Calculated properties

LaMn2Si2N (Cmmm); TM; density of states within about 0.4 eV of the Fermi energy 0.586 states/eV per atom; maximum local spin moment 2.159 Bohr magnetons
ReCaF6 (R-3, rhombohedral); B1WC; strong-absorption onset (α = 10 μm⁻¹) 7.613 eV; R at 589 nm 3.304 %; real part of the complex refractive index at 589 nm 1.444; k at 589 nm 0.000; real part of the complex refractive index at 193 nm 1.590; k at 193 nm 0.002
InSc2Y3N6 (Pmm2, orthorhombic); TPSSh; calculated smallest valence-to-conduction band gap at the same k-point 1.170 eV
C6H16O14 (P-1), -1% biaxial strain in the (001) plane; r2SCAN+D3(BJ); hole conductivity effective mass (directional harmonic mean) 1.762 m_e; avg. in-plane stress (+ = tension) -0.757 GPa
Ga3InP3Sb (P3m1, trigonal); BEEF-vdW; formation energy per atom -0.2 eV/atom
P4Te3 (R-3m, rhombohedral); DFT-HSE06; density of states within about 0.2 eV of the Fermi energy 0.083 states/eV per atom
Cu4Ni3Rh (I4/mmm, tetragonal), under 20 GPa; DFT (LDA); density of states within about 0.2 eV of the Fermi energy 1.499 states/eV per atom; spin polarisation in the vicinity of the Fermi level -16.24 %; maximum local spin moment 0.195 Bohr magnetons
V2Ni2Se3S3 (Pm, monoclinic); DFT-r2SCAN; formation energy per atom -0.7 eV/atom
K3RbPbP2 (R3m); DFT-r2SCAN; formation energy per atom -0.2 eV/atom
Co2WSi3 (P-4m2); DFT-HSE06; lattice constant a 3.832 Å; c lattice constant 5.394 Å; crystal density 8.091 g/cm^3; average nearest-neighbor distance ⟨d_NN⟩ 2.341 Å; distance from silicon to the closest atom in its first coordination shell 2.336 Å; distance from Si to its farthest first-shell neighbor 2.350 Å
Al4MgCa (F-43m, cubic); DFT-HSE06; calculated band gap 0.0 eV
Ga7InSe7S (P3m1, trigonal); r2SCAN+D3(BJ); calculated band gap 1.3 eV
Al5N3PAs (C222, orthorhombic); DFT-HSE06; formation energy per atom -0.9 eV/atom
CuInTe2 (I-42d); DFT-PBEsol; VRH shear modulus G 20.88 GPa; Hill Young's modulus E_H 55.10 GPa; elastic constant C11 68.48 GPa; elastic constant C12 42.82 GPa; elastic constant C13 42.01 GPa; elastic constant C33 67.91 GPa; vs measured: Young's modulus = 64 GPa (chalcopyrite, ultrasound)
CdZnCs4Sb2H2 (Pm, monoclinic), uniaxial strain ε = +1% along [001]; SCAN+rVV10; calculated smallest valence-to-conduction band gap at the same k-point 1.387 eV
IrNb5 (Cmmm, orthorhombic), under 4 GPa; DFT (LDA); density of states within about 0.2 eV of the Fermi energy 0.595 states/eV per atom
Mg2SrTe3 (P-3m1, trigonal); mTASK; electron effective mass 0.35 m_e
Mg2CuAu3Zn10 (Cm); DFT-r2SCAN; crystal density 9.061 g/cm^3; average nearest-neighbor distance ⟨d_NN⟩ 2.608 Å; lattice constant a 10.30 Å; b 8.515 Å; c lattice constant 5.905 Å; conventional unit cell angle β 106.2 deg
GeMgSe2 (Cmc21); PET-OMat-S (machine-learned potential); formation energy per atom -0.7 eV/atom
Bi2NaS3F (P21/m, monoclinic); DFT-HSE06; calculated smallest valence-to-conduction band gap at the same k-point 2.511 eV; median optical excitation energy 4.688 eV
niobium diboride (NbB2) (P63/mmc, hexagonal); PET-OMAD-S (machine-learned potential); VRH shear modulus G 197.0 GPa; Hill Young's modulus E_H 466.6 GPa; elastic constant C11 486.3 GPa; elastic constant C12 96.12 GPa; elastic constant C13 129.6 GPa; elastic constant C33 540.4 GPa; vs measured: NbB2 (P6/mmm): Young's modulus = 630 GPa
BaMg2Cd3 (P4/mmm); r2SCAN+rVV10; formation energy per atom -0.2 eV/atom
BiSb3S3 (R-3m, rhombohedral); r2SCAN+D3(BJ); lattice constant a 4.062 Å; c lattice constant 79.25 Å; crystal density 5.898 g/cm^3; average nearest-neighbor distance ⟨d_NN⟩ 2.779 Å; distance from sulfur to the closest atom in its first coordination shell 2.709 Å; distance from S to its farthest first-shell neighbor 2.989 Å
ZrBi2CaO6 (R3, rhombohedral); DFT-PBEsol; formation energy per atom -2.3 eV/atom